Simulation summary

Al2Ga2PSb3 in Amm2 was studied in DFT (LDA), where its ΔH_mix relative to Ga₄PSb₃ (Amm2) and Al₄PSb₃ (Amm2) equals 5.717 meV per atom.